{"compound": "Ti2N (dititanium nitride)", "space_group": "P4_2/mnm, tetragonal", "system": "Au impurity, chemical potentials bounded by the elemental phases or spontaneous vacancy formation, competing compounds not considered", "method": "PBEsol on r²SCAN geometries", "remark": "not checked against measurements", "equilibrium activation energy of diffusion as an interstitial, from its most stable site (Ti-rich) [eV]": 1.54, "equilibrium activation energy of diffusion as an interstitial, from its most stable site (N-rich) [eV]": 3.54}
{"compound": "first transition state in the aqueous cleavage of the Si-Si bond of Si(SiH3)2(OH)-SiH3 (a cluster model of silicon) by water (helped by F⁻)", "system": "3 further explicit waters, etchant at 1 mol/L, direct path with no adduct; at this point: Si-O forms, Si-Si breaks and H transfer", "method": "B3LYP-D4/C-PCM", "Si-Si distance (bond to the leaving group) [Å]": 3.693, "magnitude of the imaginary frequency [cm-1]": 35, "Si-O distance (forming bond) [Å]": 1.680, "angle between the forming bond and the bond to the leaving group [degrees]": 167}
{"compound": "substitutional chlorine impurity (Cl_O) in amorphous In-Ga-Zn-O of composition In:Ga:Zn = 1:2:1", "system": "charge -1, as a chloride ion, with two electrons trapped near it, with Cl bonded to Zn at 2.34 Å, Ga at 2.41 Å", "method": "DFT (r2SCAN)", "remark": "a learned potential made the glass; in a larger cell the conduction band may take its electrons", "highest harmonic wavenumber of the defect's atoms, with the host held [cm-1]": 252, "Bader charge of that Cl [e]": -0.66}
{"compound": "the reaction Pt(CH2)(CH3)* → Pt(CH3)* + CH2* on Pt(111)", "method": "r²SCAN+rVV10//rev-vdW-DF2", "remark": "the same calculation in rev-vdW-DF2 missed its lab check", "activation barrier from the adsorbed reactant [eV]": 0.76}
{"compound": "electron-impact ion-pair formation from gas-phase SiH2FI giving SiH2I⁺ and F⁻", "method": "ωB97M-V//ωB97X-D3(BJ)", "remark": "not checked against measurements", "thermochemical threshold energy at 0 K [eV]": 10.66}
{"compound": "thermal ALD cycle Co2(CO)8 → purge → Al(CH3)3 → purge → H2 → purge for CoAl on the Al/Co-terminated (110) surface of CoAl", "system": "doses: 10 Pa for 2 s then 100 Pa for 10 s then 100 Pa for 10 s, with 5 s purges", "method": "a mean-field microkinetic model on r²SCAN+rVV10//rev-vdW-DF2 (worse than guessing on published processes)", "remark": "this model missed its lab check; growth from the precursor alone may be false; the model has no sink for the precursor's carbon, so any that stays limits growth; the slab's lower magnetic state isn't used; unlimited, CVD-like growth from an endless supply of gas, off the film's composition, with solid C favoured", "net Al growth per cycle (200 °C) [atoms/nm²]": 2.3, "net Co growth per cycle (200 °C) [atoms/nm²]": 330, "net Al growth per cycle (300 °C) [atoms/nm²]": 7.9, "net Co growth per cycle (300 °C) [atoms/nm²]": 27000, "net Al growth per cycle (400 °C) [atoms/nm²]": 9.8, "net Co growth per cycle (400 °C) [atoms/nm²]": 160000}
{"compound": "TiN (titanium mononitride)", "space_group": "Fm-3m, cubic", "system": "V_N–I complex, I coordinated by 6 Ti and 12 N, vacancy formation energy included, I referenced to I2 gas and removed N to elemental N", "method": "PBEsol on rescaled r²SCAN geometries", "remark": "not checked against measurements; the small cell strains the trapped impurity, raising its energy", "solution energy (without zero-point energy) [eV]": 10.80, "solution energy (with zero-point energy from r2SCAN) [eV]": 10.84}
{"compound": "second transition state in the aqueous cleavage of the Y-O bond of Y(OH)2(H2O)-OY(OH)2(H2O) (a cluster model of Y2O3) by H2O2 (keeping its O-O bond)", "system": "3 further explicit waters, etchant at 1 mol/L, a path on which the metal first binds the new group; at this point: 2 H transfers", "method": "B3LYP-D4/C-PCM", "Y-O distance (bond to the leaving group) [Å]": 2.262, "magnitude of the imaginary frequency [cm-1]": 877}
{"compound": "hexagonal La2O3", "space_group": "P-3m1", "system": "Zn on La's site, net spin 0 μB at charge -1 and 1 μB at charge -2", "method": "DD-r²SCAN", "remark": "one charge is never the lowest (negative U); one vibration describes it poorly; from an extrapolated curve; such values missed their lab check", "Huang Rhys factor (charge -2, from the geometry of charge -1)": 52}
{"compound": "the gas-phase dissociation AsCl2(NEtMe) → AsCl(NEtMe) + Cl", "method": "CCSD(T)//ωB97X-D3(BJ)", "remark": "not checked against measurements", "bond dissociation energy at 0 K [eV]": 3.32}
{"compound": "acetic acid adsorbed on bare amorphous InGaZnO4", "system": "molecular adsorbate, areal density 0.86 nm⁻²", "method": "r²SCAN+rVV10", "remark": "one small patch, and a learned potential made the glass; at best metastable, as a reacted form is lower in r2SCAN+rVV10", "shortest bond from adsorbate O to surface Zn [Å]": 1.99, "shortest hydrogen bond (O-H···O, from the adsorbate's H to the acceptor) [Å]": 1.38, "largest change in O-H bond length on adsorption [Å]": 0.122, "largest change in C-O bond length on adsorption [Å]": -0.075, "largest change in C-H bond length on adsorption [Å]": 0.005}
{"compound": "Cu (copper)", "space_group": "Fm-3m, cubic", "system": "W-P complex formed by replacing two Cu atoms with one W and one P, 108-atom host supercell", "method": "PBEsol on rescaled r²SCAN geometries", "remark": "not checked against measurements; only an order of magnitude, with no vibrational entropy", "log10 of the equilibrium pairing constant (the pairs' concentration over the product of the lone atoms', all per host atom, in dilute solution at 100 °C)": 6.1, "log10 of the equilibrium pairing constant (the pairs' concentration over the product of the lone atoms', all per host atom, in dilute solution at 400 °C)": 3.8}
{"compound": "baddeleyite-type hafnium dioxide", "system": "Li_Hf defect, total magnetic moment 1 μB for q = -2 and 0 μB for q = -3", "method": "DFT (r2SCAN)", "remark": "one charge is never the lowest (negative U); such barriers missed their lab check, and real ones can be far lower", "classical capture barrier from the configuration-coordinate curves (electron capture at charge -2) [eV]": 1.39}
{"compound": "Mg-substituted polar orthorhombic Hf0.5Zr0.5O2 with Mg on 3.12% of cation sites and 1.56% of the O sites vacant to compensate it", "system": "lattice-matched to the polar phase's (001) plane under +2% biaxial strain, own minimum-energy orientation, cation disorder from a single Zr16Hf15MgO63 SQS", "method": "r²SCAN+rVV10", "remark": "not checked against measurements", "shortest edge of the pseudocubic cell [Å]": 4.982, "middle edge of the pseudocubic cell [Å]": 5.139, "longest edge of the pseudocubic cell [Å]": 5.346}
{"compound": "the aqueous cleavage of the Si-Si bond of Si(OH)-Si at a corner of a ten-atom cage cut from silicon and capped with H, as on a (111) face (a cluster model of silicon) by HF", "system": "3 further explicit waters, etchant at 1 mol/L, associative path", "method": "LC-ωPBE-D3(BJ)/SMD//B3LYP-D4", "remark": "this method missed its lab check; rough, as its top isn't a saddle", "Gibbs energy barrier at 25 °C (largest rise from the reactants or any minimum reached first) [kJ/mol]": 109.0, "log10 of the Eyring rate per bond in s⁻¹ (25 °C, 1 mol/L of etchant)": -6.3}
{"compound": "amorphous Ga-Zn-O with Ga:Zn = 5:1", "system": "Ga atom (neighbours O at 1.85, 1.92, 1.93, 1.98 and 2.02 Å; nearest metal Ga at 2.79 Å; 4.83 Å from the defect) at an O vacancy (charge +1; the missing O was bonded to 3 Ga and 1 Zn; nearest metals Ga at 1.6 Å, Ga at 1.9 Å, Zn at 2.6 Å, Ga at 2.8 Å and Ga at 3.6 Å)", "method": "HSE06 on r²SCAN geometries", "remark": "not checked against measurements; a learned potential made the glass; this method's Ga and In couplings were 30 to 70% too small in two measured radicals; the isotropic part lacks core polarization; this form is never the stable one in HSE06", "isotropic ⁶⁹Ga hyperfine coupling [MHz]": 13.3, "principal ⁶⁹Ga hyperfine value (smallest in size) [MHz]": 12.5, "principal ⁶⁹Ga hyperfine value (middle in size) [MHz]": 12.5, "principal ⁶⁹Ga hyperfine value (largest in size) [MHz]": 14.9}